gaseous MoCl3(NH2), name: amidotrichloromolybdenum / ωB97M-V without VV10//ωB97X-D3(BJ) / dipole moment: 3.52 D
an isolated pair of neutral Sn and I atoms, lowest electronic state found, positive if the I end is positive / scalar-relativistic r2SCAN / electric dipole moment at an internuclear distance of 0.8 Å: -1.67 D / electric dipole moment at an internuclear distance of 0.9 Å: 0.62 D / electric dipole moment at an internuclear distance of 1 Å: 1.41 D / electric dipole moment at an internuclear distance of 1.1 Å: 1.97 D / electric dipole moment at an internuclear distance of 1.2 Å: 2.24 D / electric dipole moment at an internuclear distance of 1.3 Å: 2.39 D
gaseous La(CF3)2, name: bis(trifluoromethyl)lanthanum / ωB97M-V without VV10//ωB97X-D3(BJ) / dipole moment: 3.75 D
Sn–Cs pair (neutral atoms, isolated), lowest electronic state located, positive if the negative end points away from Cs / scalar-relativistic r2SCAN / electric dipole moment at an internuclear distance of 2.4 Å: 6.94 D / electric dipole moment at an internuclear distance of 2.6 Å: 6.01 D / electric dipole moment at an internuclear distance of 2.8 Å: 7.34 D / electric dipole moment at an internuclear distance of 3 Å: 8.39 D
gaseous Ni(C7H14NS2)2 (C7H14NS2 has SMILES CCCCN(CC)C(=S)[S-]), from the crystal with space group P21/c, 2 formula units per primitive cell / rev-vdW-DF2 / dipole moment: 0.39 D / lowest harmonic frequency ω_min: 10 cm-1 / average length of the Ni–S bonds: 2.199 Å
P–Hg pair (neutral atoms, isolated), lowest electronic state located, positive if the negative end points away from Hg / scalar-relativistic r2SCAN / electric dipole moment at an internuclear distance of 0.6 Å: 2.72 D / electric dipole moment at an internuclear distance of 0.7 Å: -1.00 D / electric dipole moment at an internuclear distance of 0.8 Å: 1.37 D / electric dipole moment at an internuclear distance of 0.9 Å: 1.43 D / electric dipole moment at an internuclear distance of 1 Å: -0.03 D / electric dipole moment at an internuclear distance of 1.1 Å: 0.52 D
gaseous Fe(dmae)2, dmae: 2-dimethylaminoethoxo / PBE0-D3(BJ) (remark: a ground state's spin is unsure) / dipole moment: 3.26 D / HOMO energy level: -5.03 eV / calculated HOMO-LUMO separation: 4.71 eV / zero-point vibrational correction: 758.5 kJ/mol / S⦵(298 K): 536 J/(mol K) / wavenumber of the strongest IR-active mode in the harmonic approximation: 1154 cm-1
gaseous VO(OiPr)3 / PBE0-D3(BJ) / dipole moment: 0.71 D / HOMO energy level: -7.71 eV / calculated HOMO-LUMO separation: 6.17 eV / zero-point vibrational correction: 786.3 kJ/mol / S⦵(298 K): 569 J/(mol K) / wavenumber of the strongest IR-active mode in the harmonic approximation: 1155 cm-1
gaseous SiMeCl2, name: dichloro(methyl)silicon / ωB97M-V without VV10//ωB97X-D3(BJ) / dipole moment: 1.99 D
Ca–Re pair (neutral atoms, isolated), lowest electronic state located, positive if the negative end points away from Re / scalar-relativistic r2SCAN / electric dipole moment at an internuclear distance of 0.7 Å: -0.79 D / electric dipole moment at an internuclear distance of 0.8 Å: -0.08 D / electric dipole moment at an internuclear distance of 0.9 Å: 0.84 D / electric dipole moment at an internuclear distance of 1 Å: 0.58 D / electric dipole moment at an internuclear distance of 1.1 Å: 0.66 D / electric dipole moment at an internuclear distance of 1.2 Å: 0.34 D
gaseous SiCl2(OSiMe3), name: dichloro(trimethylsiloxo)silicon / ωB97M-V without VV10//ωB97X-D3(BJ) / dipole moment: 2.05 D
gaseous GeH3(CF3) / PBE0-D3(BJ) / dipole moment: 2.22 D / HOMO energy level: -9.38 eV / calculated HOMO-LUMO separation: 9.04 eV / zero-point vibrational correction: 97.6 kJ/mol / S⦵(298 K): 325 J/(mol K) / wavenumber of the strongest IR-active mode in the harmonic approximation: 1137 cm-1
gaseous Ga(tfac), tfac: trifluoroacetylacetonato / PBE0-D3(BJ) / dipole moment: 3.24 D / HOMO energy level: -7.09 eV / calculated HOMO-LUMO separation: 4.91 eV / zero-point vibrational correction: 234.4 kJ/mol / S⦵(298 K): 447 J/(mol K) / wavenumber of the strongest IR-active mode in the harmonic approximation: 1675 cm-1
gaseous ScCp2(tBu) / PBE0-D3(BJ) / dipole moment: 1.19 D / HOMO energy level: -5.43 eV / calculated HOMO-LUMO separation: 4.19 eV / zero-point vibrational correction: 758.1 kJ/mol / S⦵(298 K): 511 J/(mol K) / wavenumber of the strongest IR-active mode in the harmonic approximation: 2962 cm-1
gaseous SnI2 / PBE0-D3(BJ) / dipole moment: 2.48 D / HOMO energy level: -7.24 eV / calculated HOMO-LUMO separation: 3.93 eV / zero-point vibrational correction: 2.7 kJ/mol / S⦵(298 K): 341 J/(mol K) / wavenumber of the strongest IR-active mode in the harmonic approximation: 192 cm-1
gaseous GeCl3SiCl3 / ωB97X-D3(BJ) / dipole moment: 1.40 D
gaseous Hf(SiMe3)(OMe)3 / PBE0-D3(BJ) / dipole moment: 2.73 D / HOMO energy level: -5.89 eV / calculated HOMO-LUMO separation: 5.51 eV / zero-point vibrational correction: 616.5 kJ/mol / S⦵(298 K): 640 J/(mol K) / wavenumber of the strongest IR-active mode in the harmonic approximation: 1221 cm-1
gaseous Ir(NH2), name: amidoiridium / ωB97M-V without VV10//ωB97X-D3(BJ) / dipole moment: 0.08 D
gaseous InMe2(NCO), name: (isocyanato)dimethylindium / ωB97M-V without VV10//ωB97X-D3(BJ) / dipole moment: 4.97 D
gaseous MgCp(SH) / PBE0-D3(BJ) / dipole moment: 2.54 D / HOMO energy level: -6.70 eV / calculated HOMO-LUMO separation: 5.91 eV / zero-point vibrational correction: 242.8 kJ/mol / S⦵(298 K): 375 J/(mol K) / wavenumber of the strongest IR-active mode in the harmonic approximation: 807 cm-1
an isolated pair of neutral S and Y atoms, lowest electronic state found, positive if the Y end is positive / scalar-relativistic r2SCAN / electric dipole moment at an internuclear distance of 0.2 Å: 0.20 D / electric dipole moment at an internuclear distance of 0.25 Å: -0.48 D / electric dipole moment at an internuclear distance of 0.3 Å: -1.47 D / electric dipole moment at an internuclear distance of 0.35 Å: -2.41 D / electric dipole moment at an internuclear distance of 0.4 Å: -3.09 D / electric dipole moment at an internuclear distance of 0.45 Å: 1.10 D
gaseous SnI3, name: tin triiodide / ωB97M-V without VV10//ωB97X-D3(BJ) / dipole moment: 1.11 D
gaseous Ga(py)Cl3, from the crystal with space group P21/c, 4 formula units per primitive cell / rev-vdW-DF2 / dipole moment: 9.02 D / average length of the Ga–Cl bonds: 2.166 Å / average length of the Ga–N bonds: 2.050 Å
H–Au pair (neutral atoms, isolated), lowest electronic state located, positive if the negative end points away from Au / scalar-relativistic r2SCAN / electric dipole moment at an internuclear distance of 0.3 Å: 0.33 D / electric dipole moment at an internuclear distance of 0.35 Å: 0.41 D / electric dipole moment at an internuclear distance of 0.4 Å: 0.46 D / electric dipole moment at an internuclear distance of 0.45 Å: 0.49 D / electric dipole moment at an internuclear distance of 0.5 Å: 0.52 D / electric dipole moment at an internuclear distance of 0.6 Å: 0.56 D